Calculated properties

DD-PBE0 on HSE06 geometries run on wurtzite gallium nitride (P6₃mc), Au at the Ga position, charge +1, spin 3/2, about C3v symmetry, nucleus: N with 3 Ga at 1.95 to 1.96 Å and 1 Au at 2.12 Å, 2.12 Å from the atom with the most spin, mean of 4 alike finished: isotropic ¹⁴N hyperfine coupling a = 7.75 MHz, axial ¹⁴N hyperfine coupling b (A∥ = a + 2b) = 5.78 MHz, quadrupole coupling eQVzz/h of ¹⁴N = 2.79 MHz, net spin on the atom (in its Voronoi cell) = 0.445 electrons
DD-r2SCAN run on 3C-silicon carbide, Mo at the Si position, total magnetization (μB): 1 for q = +1, 2 for q = 0 (remark: from an extrapolated curve; such barriers missed their lab check, and real ones can be far lower) finished: classical capture barrier from the configuration-coordinate curves (hole capture at charge 0) = 0.76 eV
r2SCAN+rVV10 run on P4mm KNbO₃(001) ferroelectric capacitor with LaO-terminated LaNiO₃(001) top and bottom electrodes in short circuit, 17 cation planes thick, ending in NbO2, cubic perovskite LaNiO3 strained to fit the film, started as one domain, polarity named as it started, planes counted from the interface that the polarization points away from (remark: not checked against measurements; the film split into two opposed domains, so its polarization and field are only means) finished: density of states at the Fermi level in cation plane 1 = 0.50 per eV per cation, density of states at the Fermi level in cation plane 2 = 0.0036 per eV per cation, density of states at the Fermi level in cation plane 3 = 0.13 per eV per cation, density of states at the Fermi level in cation plane 4 = 0.0020 per eV per cation, density of states at the Fermi level in cation plane 5 = 0.16 per eV per cation, density of states at the Fermi level in cation plane 6 = 0.0030 per eV per cation
HSE06-D3(BJ)//r2SCAN+rVV10 run on β-Si3N4(0001) with 6.0 NH2 and 6.0 NH per nm², etch step (*N)SiF3 + H(g) → *N• + SiHF3(g) (H• breaking the last Si-N back bond, from the Si side; once the site has reacted with 2 HF), 1.50 nm² cell (remark: the saddle covers only a later part of the step) finished: theoretical gap of the thin slab with its surface states (at the transition state) = 1.44 eV
r2SCAN with semicore states run on amorphous InGaZnO_x (In/Ga/Zn molar ratio 2/1/3), O atom (bonded to 2 Ga and 1 Zn at 1.84 to 2.15 Å), non-defective cell, melt-quench realization 3 (remark: such values missed their lab check; a learned potential made the glass) finished: quadrupole coupling C_Q of ¹⁷O = -4.30 MHz
r2SCAN ΔSCF on r2SCAN+rVV10 geometries run on hydroxylated m-HfO₂(-111) slab with 2.3 singly coordinated and 2.3 bridge-bonded OH groups per nm² of surface, Si atom (bonded to C and 3 Cl, and to O of the surface) of intact adsorbed SiMeCl3, coverage 0.76 × 10¹⁴ cm⁻² (remark: not checked against measurements; at best metastable, as a reacted form is lower) finished: core-level Si 2p3/2 binding-energy shift (relative to Si bonded to C and 3 Cl in gaseous SiMeCl3) = -1.01 eV, initial-state part of the Si 2p3/2 shift (relative to Si bonded to C and 3 Cl in gaseous SiMeCl3) = 0.20 eV, final-state (screening) part of the Si 2p3/2 shift (relative to Si bonded to C and 3 Cl in gaseous SiMeCl3) = -1.21 eV
HSE06 hybrid DFT run on h-boron nitride (P6₃/mmc), B on the N site next to an interstitial H atom, at the measured lattice, charge 0, spin 1/2, about Cs symmetry, nucleus: B with 3 N at 1.44 to 1.45 Å, 3.96 Å from the atom with the most spin, mean of 2 alike (remark: in a test radical the isotropic part was over 25% off the all-electron value) finished: principal ¹¹B hyperfine value (smallest in size) = 7.15 MHz, principal ¹¹B hyperfine value (middle in size) = 7.59 MHz, principal ¹¹B hyperfine value (largest in size) = 11.5 MHz, core-polarization part of the isotropic ¹¹B hyperfine coupling = -0.81 MHz
RPBE//rev-vdW-DF2 run on MoF₆* dissociation into MoF₅* and F* on Si-terminated Mo₃Si(110) with 14.8 preadsorbed H atoms per nm², 1.35 nm² of surface per periodic cell finished: activation barrier from the adsorbed reactant = 0.20 eV
PBE0-D3(BJ)/SMD//B3LYP-D4 run on Mo-N bond breaking by aqueous HF etchant on surface-oxidized Mo nitride (surface cluster model MoO₂(OH)-NHMoO₂OH), 1 M etchant, 3 more waters treated explicitly, bond from the metal to the incoming group forms first (remark: this method missed its lab check; the change with temperature is unreliable; the metal has fewer neighbors than in many solids, so may react far more easily than its film; the metal may hold too few waters; ωB97M-V's barriers on metals are below measured ones; forms with a further bridge, which can be much lower, were left out) finished: log10 of the Eyring rate per bond in s⁻¹ (80 °C, 1 mol/L of etchant) = 9.1
r2SCAN+rVV10 on rescaled r2SCAN geometries run on Ta4N3 (I4/mmm), C trapped at a vacancy of N, the lowest of the inequivalent N sites, C next to 6 Ta (remark: not checked against measurements) finished: binding energy of interstitial C to the vacancy (positive if they attract, without zero-point energy) = 0.63 eV, binding energy of interstitial C to the vacancy (positive if they attract, with zero-point energy from r2SCAN) = 0.61 eV
DD-RSH-CAM run on YAG (YAG), Ce at the Al position, 16a site, CN = 6 (O), d_avg = 1.92 Å (remark: less sure for a partly filled d or f shell; the carriers may be the host's own; a charge may not be stable; the host's gap may be too wide; not checked against measurements) finished: transition level above valence band (0/-1) = 7.44 eV, transition level below conduction band (0/-1) = 0.64 eV
r2SCAN-D4//ωB97X-D3(BJ) run on gaseous Co(CH3NC(CH2)NCH3)(Me-amd), Me-amd: N,N'-dimethylacetamidinate (remark: the singlet is spin-contaminated, so the true gap may be twice this; a ground state's spin is unsure) finished: energy of the singlet relative to the quintet = -24.2 kJ/mol
r2SCAN+rVV10 run on T-phase (P42/nmc) Hf₀.₅Zr₀.₅O₂ (101) film with 5 layers of metal ions and vacuum on both sides, indices based on a 3.6 × 3.6 × 5.2 Å unit cell, layered Hf/Zr ordering, bare surfaces (remark: not checked against measurements; it may have no barrier to the lower form; only metastable) finished: surface energy (mean of both faces) = 1.51 J/m², energy relative to the bulk monoclinic (P21/c) phase = 519.0 meV per cation, energy above the lowest structure found for this film = 9 meV per cation, magnitude of the difference between its faces' vacuum levels = 0.02 eV
DLPNO-CCSD(T)/CBS//B3LYP-D4 plus ωB97M-V/SMD solvation run on aqueous-phase Si-N cleavage by HF + HCl in Si(OH)F₂-NHSiH₃ (SiN cluster model), associative route in 1 M pre-associated etchant with 3 extra explicit solvent waters (remark: this method missed its lab check; ωB97M-V's Si-N barriers are far below those from measured etch rates) finished: Gibbs energy barrier at 25 °C (largest rise from the reactants or any minimum reached first) = 40.3 kJ/mol, log10 of the Eyring rate per bond in s⁻¹ (25 °C, 1 mol/L of preassociated etchant) = 5.7
HSE06 hybrid DFT run on MgZnO2 (Pmc21), Co on Mg's site, an ordered alloy (remark: this method missed its lab check on levels) finished: emission width at 300 K (electron capture at charge +1) = 0.68 eV
LC-ωPBE-D3(BJ)/SMD//B3LYP-D4 run on hydrolysis of the Zr–O bond in the ZrO₂ cluster model Zr(OH)₃-OZr(OH)₃ by H2O in aqueous solution, hydrolytic cleavage in neat water with 3 additional explicit waters (remark: this method missed its lab check; the change with temperature is unreliable; the metal has fewer neighbors than in many solids, so may react far more easily than its film; the metal may hold too few waters; ωB97M-V's barriers on metals are below measured ones; forms with a further bridge, which can be much lower, were left out) finished: log10 of the Eyring rate per bond in s⁻¹ (80 °C, in pure water) = 5.0, log10 of the Eyring rate per bond in s⁻¹ (160 °C, in pure water) = 6.3